Within r²SCAN+rVV10, wurtzite Al0.75Sc0.25N with Mg on 12.5% of the cation sites and compensating vacancies on 4.17% of the N sites (stress-free, one quasi-random Al30Sc12Mg6N46 cell, single domain) (remark: this method missed its lab check) is found to have a piezoelectric constant d33 of 24.4 pm/V, a piezoelectric constant d31 of -8.5 pm/V, a piezoelectric constant d15 of -2.5 pm/V and a piezoelectric constant d33,f of a clamped film (along c) of 13.80 pm/V. Y-doped wurtzite AlN with Y on 33.3% of cation sites (fully relaxed, single Al32Y16N48 SQS, single domain) was studied in r2SCAN (remark: the same calculation in r2SCAN+rVV10 missed its lab check), where its piezoelectric constant d33 equals 16.6 pm/V, its piezoelectric constant d31 equals -7.2 pm/V, its piezoelectric constant d15 equals -5.4 pm/V and its piezoelectric constant d33,f of a clamped film (along c) equals 9.01 pm/V. polar orthorhombic (Pca21) Hf0.5Zr0.5O2 with La on 6.25% of the cation sites and F on 3.12% of the anion sites (stress-free, one quasi-random Hf15Zr15La2O62F2 cell, single domain, axis 1 the long one and 3 along the polarization as counted from fluorite) was studied in PBEsol (remark: not checked against measurements), where its piezoelectric constant d33 equals -2.5 pm/V, its piezoelectric constant d31 equals -3.2 pm/V, its piezoelectric constant d32 equals -1.7 pm/V, its piezoelectric constant d15 equals -3.3 pm/V, its piezoelectric constant d24 equals 9.6 pm/V and its piezoelectric constant d33,f of a clamped film (along c) equals -4.08 pm/V. Within HSE06, Pca2_1 ZrO2:Si with 3.12% Si on the cation sublattice and 1.56% uncompensated O vacancies on the O sublattice (at zero stress, single quasirandom Zr31SiO63 supercell without domain walls, tensor axes: 1 long axis, 3 along P (P = 0 in fluorite)) (remark: not checked against measurements) is found to have a piezoelectric constant d33 of -2.5 pm/V, a piezoelectric constant d31 of -4.1 pm/V, a piezoelectric constant d32 of -1.8 pm/V, a piezoelectric constant d15 of -4.7 pm/V, a piezoelectric constant d24 of 11.5 pm/V and a piezoelectric constant d33,f of a clamped film (along c) of -4.08 pm/V. La- and F-doped o-HfO2 (Pca2₁), La on 3.12% of cation sites and F on 1.56% of anion sites (at zero stress, single quasirandom Hf31LaO63F supercell without domain walls, tensor axes: 1 long axis, 3 along P (P = 0 in fluorite)) was studied in HSE06 (remark: not checked against measurements), where its piezoelectric constant d33 equals -1.8 pm/V, its piezoelectric constant d31 equals -4.1 pm/V, its piezoelectric constant d32 equals -1.3 pm/V, its piezoelectric constant d15 equals -3.4 pm/V, its piezoelectric constant d24 equals 5.6 pm/V and its piezoelectric constant d33,f of a clamped film (along c) equals -3.34 pm/V. Within HSE06, Sb-doped wurtzite GaN with Sb on 4.17% of cation sites (fully relaxed, single Ga46Sb2N48 SQS, single domain) (remark: the same calculation in r2SCAN+rVV10 missed its lab check; functionals disagree widely) is found to have a piezoelectric constant d33 of 1.5 pm/V and a piezoelectric constant d33,f of a clamped film (along c) of 0.93 pm/V. polar orthorhombic (Pca2_1) ZrO2, Y on 12.5% of cation sites, Ce on 6.25% of cation sites, compensating O vacancies on 3.12% of O sites (at zero stress, single quasirandom Zr26Y4Ce2O62 supercell without domain walls, tensor axes: 1 long axis, 3 along P (P = 0 in fluorite)) was studied in r2SCAN (remark: not checked against measurements; the polar phase is strongly distorted), where its piezoelectric constant d33 equals -0.5 pm/V, its piezoelectric constant d31 equals 0.8 pm/V, its piezoelectric constant d32 equals -2.3 pm/V, its piezoelectric constant d15 equals 0.9 pm/V, its piezoelectric constant d24 equals 13.1 pm/V and its piezoelectric constant d33,f of a clamped film (along c) equals -1.03 pm/V. wurtzite AlN co-doped with Ti on 4.17% of cation sites and C on 4.17% of anion sites (fully relaxed, single Al46Ti2C2N46 SQS, single domain) was studied in LDA (remark: the same calculation in r2SCAN+rVV10 missed its lab check), where its piezoelectric constant d33 equals 6.7 pm/V, its piezoelectric constant d31 equals -2.7 pm/V, its piezoelectric constant d15 equals -2.8 pm/V and its piezoelectric constant d33,f of a clamped film (along c) equals 4.91 pm/V. HfO2:(In,Ta) in the polar Pca2₁ phase, on 12.5% and 12.5% of cation sites respectively (at zero stress, single quasirandom Hf24In4Ta4O64 supercell without domain walls, tensor axes: 1 long axis, 3 along P (P = 0 in fluorite)) was studied in HSE06 (remark: not checked against measurements), where its piezoelectric constant d33 equals -2.2 pm/V, its piezoelectric constant d31 equals -9.0 pm/V, its piezoelectric constant d32 equals -0.7 pm/V, its piezoelectric constant d15 equals -6.1 pm/V, its piezoelectric constant d24 equals 5.1 pm/V and its piezoelectric constant d33,f of a clamped film (along c) equals -4.13 pm/V. Within HSE06, Ta- and N-doped o-HfO2 (Pca2₁), Ta on 12.5% of cation sites and N on 6.25% of anion sites (at zero stress, single quasirandom Hf28Ta4O60N4 supercell without domain walls, tensor axes: 1 long axis, 3 along P (P = 0 in fluorite)) (remark: not checked against measurements) is found to have a piezoelectric constant d33 of -0.9 pm/V, a piezoelectric constant d31 of -4.9 pm/V, a piezoelectric constant d32 of -1.6 pm/V, a piezoelectric constant d15 of -4.4 pm/V, a piezoelectric constant d24 of 6.1 pm/V and a piezoelectric constant d33,f of a clamped film (along c) of -2.69 pm/V. HfO2:Sn (Pca2₁, Sn on 12.5% of cation sites) (at zero stress, single quasirandom Hf28Sn4O64 supercell without domain walls, tensor axes: 1 long axis, 3 along P (P = 0 in fluorite)) was studied in LDA (remark: not checked against measurements), where its piezoelectric constant d33 equals -3.1 pm/V, its piezoelectric constant d31 equals -3.5 pm/V, its piezoelectric constant d32 equals -1.3 pm/V, its piezoelectric constant d15 equals -2.7 pm/V, its piezoelectric constant d24 equals 5.8 pm/V and its piezoelectric constant d33,f of a clamped film (along c) equals -4.49 pm/V. B-doped wurtzite GaN with B on 25% of cation sites (fully relaxed, single Ga36B12N48 SQS, single domain) was studied in LDA (remark: the same calculation in r2SCAN+rVV10 missed its lab check), where its piezoelectric constant d33 equals 0.6 pm/V, its piezoelectric constant d31 equals -0.9 pm/V, its piezoelectric constant d15 equals -2.0 pm/V and its piezoelectric constant d33,f of a clamped film (along c) equals 0.16 pm/V.